DFT results

| crystal | symmetry | method | shear modulus [GPa] | Young's modulus [GPa] |
|---|---|---|---|---|
| Hg2PdSb2F18 | P-3 | r2SCAN+rVV10 | 10 | 26 |
| In2AsO4I | P-1 | r2SCAN+rVV10 | 13 | 33 |
| Ti2W3N5 | C2/m | r2SCAN | 179 | 452 |
| NaTa6C6 | I4/mmm | r2SCAN | 116 | 288 |
| Ti2OsIr2Ge2 | R3m | r2SCAN | 102 | 266 |
| HfRu2Si2 | I4/mmm | r2SCAN | 89 | 234 |
| PtTi4O10 | P42/mnm | r2SCAN+U | 107 | 280 |
| LiCu4Mg9BeAl5Te20 | P1 | r2SCAN+rVV10 | 18 | 48 |
| ZnAlAsS | Pca21 | r2SCAN | 39 | 100 |
| LiCa7Mg16F48 | C2 | r2SCAN | 32 | 83 |
| SnNbO4 | Cmmm | r2SCAN+rVV10 | 95 | 250 |
| Nb4MnGaSi2 | I4/mcm | r2SCAN | 83 | 215 |